1. IrB2 (Pmmn): r2SCAN meta-GGA shortest B–B distance 1.81 Å, first-neighbor distance r(Ir–B) 2.15 Å
2. CaCr3O13P3 (P21/m): r2SCAN+U first-neighbor distance r(P–O) 1.51 Å, first-neighbor distance r(Cr–O) 1.88 Å, first-neighbor distance r(Ca–O) 2.41 Å
3. Pt3Fe (C2/m): r2SCAN meta-GGA first-neighbor distance r(Fe–Pt) 2.68 Å, shortest Pt–Pt distance 2.72 Å
4. CrFeRh (I4mm): r2SCAN meta-GGA first-neighbor distance r(Cr–Fe) 2.52 Å, first-neighbor distance r(Fe–Rh) 2.60 Å
5. GaAu2Y3 (P4/mmm): r2SCAN meta-GGA first-neighbor distance r(Y–Au) 3.08 Å, first-neighbor distance r(Y–Ga) 3.10 Å
6. Ca5Co2N6 (C2/c): r2SCAN meta-GGA first-neighbor distance r(Co–N) 1.82 Å, first-neighbor distance r(Ca–N) 2.33 Å
7. Rb2K2HgAs2 (R-3m): r2SCAN+rVV10 first-neighbor distance r(Hg–As) 2.48 Å, first-neighbor distance r(Rb–As) 3.45 Å, first-neighbor distance r(K–As) 3.48 Å
8. AlCu3Ni6 (P21/m): r2SCAN meta-GGA shortest Ni–Ni distance 2.41 Å, first-neighbor distance r(Ni–Al) 2.42 Å, first-neighbor distance r(Ni–Cu) 2.46 Å
9. ZnCu3Ca2Si4 (P-4m2): r2SCAN meta-GGA first-neighbor distance r(Cu–Si) 2.37 Å, first-neighbor distance r(Zn–Si) 2.45 Å, first-neighbor distance r(Ca–Si) 3.03 Å
10. Pd2Te2Se (P21/m): r2SCAN meta-GGA first-neighbor distance r(Pd–Se) 2.60 Å, first-neighbor distance r(Pd–Te) 2.65 Å
11. HgAsP (P-1): r2SCAN+rVV10 shortest P–P distance 2.21 Å, first-neighbor distance r(As–P) 2.38 Å, shortest Hg–Hg distance 2.78 Å
12. CsRbPtSe2 (Imm2): r2SCAN+rVV10 first-neighbor distance r(Pt–Se) 2.49 Å, first-neighbor distance r(Rb–Se) 3.51 Å, first-neighbor distance r(Cs–Se) 3.55 Å
13. Y2CSb (R-3m): r2SCAN meta-GGA first-neighbor distance r(Y–C) 2.51 Å, first-neighbor distance r(Y–Sb) 3.22 Å
14. Zn12PtMg16 (Cm): r2SCAN meta-GGA shortest Zn–Zn distance 2.54 Å, first-neighbor distance r(Mg–Pt) 2.70 Å, first-neighbor distance r(Mg–Zn) 2.74 Å, shortest Mg–Mg distance 2.91 Å
15. YSc2CBi (P4/mmm): r2SCAN meta-GGA first-neighbor distance r(Sc–C) 2.30 Å, first-neighbor distance r(Y–C) 2.45 Å, first-neighbor distance r(Y–Bi) 3.25 Å
16. Nb7SrO9 (P4/mmm): r2SCAN meta-GGA first-neighbor distance r(Nb–O) 2.04 Å, first-neighbor distance r(Sr–O) 2.84 Å